First-principles data

GaNbTaC (space group P-3m1, no. 164) was studied in r2SCAN, where its permittivity at 633 nm (ε1) equals 6.9 and its permittivity at 633 nm (ε2) equals 16.
Within r2SCAN, NiFeY (space group Imma, no. 74) is found to have a permittivity at 633 nm (ε1) of -4.3 and a permittivity at 633 nm (ε2) of 22.
Within r2SCAN, Rh7Y4Si6 (space group Im-3m, no. 229) is found to have a permittivity at 633 nm (ε1) of 7.5 and a permittivity at 633 nm (ε2) of 27.
Within r2SCAN, Tl3Sr (space group Pm-3m, no. 221) is found to have a permittivity at 633 nm (ε1) of -20 and a permittivity at 633 nm (ε2) of 6.7.